Calculated properties

r2SCAN predicts that monoclinic MgCoGe2O6 in #15 has a formation energy from the elements of -1.94 eV/atom.

r2SCAN predicts that hexagonal Ba3BiN in #194 has a formation energy from the elements of -1.04 eV/atom.